## the reaction NH3* → NH2* + H* on Mo(321) precovered with 9.0 C per nm², 1.11 nm² cell
harmonic transition-state theory on optB88-vdW//rev-vdW-DF2 results
remark: the same calculation in rev-vdW-DF2 missed its lab check on clean surfaces' barriers; the surface itself rearranges; the layer rearranges into a higher form than its reference, and a lower one may exist; the search may have missed a lower arrangement of the layer; may include a further rebuilding of the surface
log10 of the site-normalized backward rate constant in s⁻¹ at unit coverages, 300 °C: -0.1

## isolated neutral Kr–Tc atom pair, lowest-energy electronic solution found, head-on encounter, energy as ECM
scalar-relativistic PBE0 results
remark: not checked against measurements
distance of closest approach at 1000 eV: 0.643 Å
distance of closest approach at 3000 eV: 0.4621 Å

## electron-induced cleavage of a free Fe(CO)3(NH3) molecule into neutral Fe(CO)3, the NH3⁺ fragment ion and 2 outgoing electrons
B2GP-PLYP-D3(BJ)//ωB97X-D3(BJ) results
remark: not checked against measurements; spin-contaminated
0 K thermochemical threshold energy: 10.90 eV

## Si(100)-(2×1), with one H on each dimer atom, F atom (bonded to Si of the surface; one of 2 alike) of reacted NF3 (split into FN (on Si) and 2 × F (on Si)), coverage 0.85 per nm²
r2SCAN ΔSCF on r2SCAN+rVV10 geometries results
remark: other products may be lower
F 1s XPS peak position on a binding-energy scale zeroed at the adsorbate-free surface's vacuum level and calibrated with one measured line: 690.96 eV

## cleavage of fluorine from surface-bound SiH2F, with SiH2 and F both staying adsorbed, on tetragonal WSi2(112) terminated by silicon
RPBE//rev-vdW-DF2 results
forward activation barrier from the adsorbed reactant: 0.91 eV

## cubic CoSi2 (space group Fm-3m), titanium diffusion via vacancies, occupying the Co lattice site, associated with a missing Co atom
r2SCAN meta-GGA results
remark: this method missed its lab check; an upper bound
extrinsic diffusion activation energy (fixed vacancy concentration): 1.20 eV

## W(110) with adsorbed SiF2 and no other surface species or termination layer, adsorbed without dissociation, 0.88/nm²
rev-vdW-DF2 results
min. d(Si–W), adsorbate Si to surface W: 2.52 Å

## O vacancy that has trapped two H in amorphous In–Ga–Zn oxide of composition In:Ga:Zn = 1:1:2, EF = E_CBM, μ referenced to ½O2 and ½H2
DD-PBE0 results
remark: a learned potential made the glass; not checked against measurements
site-to-site variation (standard deviation) of ΔHf for the defect with charge +2: 0.23 eV
site-to-site variation (standard deviation) of ΔHf for the defect with charge 0: 0.30 eV

## amorphous SiO2 with 4.1 OH per nm², reaction O-H* + Mo(NtBu)2(NMe2)2 → O-Mo(NtBu)2(NMe2)* + HNMe2 (Mo(NtBu)2(NMe2)2 = bis(tert-butylimido)bis(dimethylamido)molybdenum) at a full inhibitor layer of (dimethylamino)trimethylsilane (bound by SiMe3(NMe2) + H* → SiC3H9* + C2H7N; 2.8 per nm²), 1.45 nm² cell, gas at 10 Pa
transition-state theory on ωB97M-V//r2SCAN+rVV10 results
remark: not checked against measurements; one patch of a glass that a learned potential made; the slab has a lower form; with estimated vibrations
activation energy for reaction out of the adsorbed state from the Arrhenius equation at 250 °C: 2.02 eV
log10 of the first-order rate constant for reaction of the adsorbed species, in s⁻¹, at 250 °C: -11.6
log10 kr (reverse reaction, kr in s⁻¹) at 250 °C: 11.2
log10 of the reaction probability per surface collision at 250 °C: -24.5

## amorphous Si3N4 with surface densities of 4.3 NH2 and 4.3 NH per nm², reaction N-H* + SiMe3(NMe2) → N-SiMe3* + HNMe2 (SiMe3(NMe2) = (dimethylamino)trimethylsilane), A = 1.16 nm² per cell
rev-vdW-DF2//r2SCAN+rVV10 results
remark: r2SCAN+rVV10 missed its lab check on barriers; its edge-sharing tetrahedra may be unusually reactive; one patch of a glass that a learned potential made; the slab has a lower form
activation barrier from the adsorbed state: 1.32 eV
TS energy relative to separated reactants: 0.69 eV

## Br adatom on Ru(0001) with 1 ML of fcc-site H, 0.99/nm² coverage
RPBE results
remark: not checked against measurements; a bond of the surface opens
ΔE_ads (negative means binding): -1.74 eV
adsorption energy E_ads, with ½ E(Br2) as the adsorbate reference: -0.62 eV

## cubic TaC (space group Fm-3m), [100] tensile deformation with full transverse and shear relaxation
r2SCAN meta-GGA results
remark: past the first instability in r2SCAN
frequency of the softest non-translational phonon mode in a small supercell under 7.5% tensile strain (negative values denote imaginary modes): -1.78 THz
frequency of the softest non-translational phonon mode in a small supercell under 12.5% tensile strain (negative values denote imaginary modes): -3.33 THz

## pseudomorphic Nb on bare ZrN(100)
r2SCAN+rVV10 results
biaxial misfit strain relative to the film's own bcc (100) plane (tensile positive): -1.7 %

## loss of one Cl atom from adsorbed CH3Cl to the Ni/Si-terminated NiSi(111) surface, leaving CH3* and Cl*
rev-vdW-DF2 results
remark: this method missed its lab check
forward activation barrier from the adsorbed reactant: 0.48 eV
ETS − E(gas-phase reactant): 0.08 eV

## BaNiO3-type BaTiSe3, r2SCAN-relaxed structure
PBEsol + Boltzmann transport with a constant mean free path results
remark: the same calculation in r2SCAN missed its lab check; without dispersion, so weakly bound layers or chains may lie too far apart; so anisotropic that a polycrystal's value can lie far from the mean
Hall carrier concentration nH at 295 K (from the magnitude of the mean RH): 0.165 ×10²² cm⁻³
Hall mobility per nm of mean free path at 295 K: 6.74 cm²/Vs

## gas-phase dissociation ZnHPh → ZnPh + H
ωB97M-V//ωB97X-D3(BJ) results
remark: not checked against measurements
bond dissociation energy D_0: 3.40 eV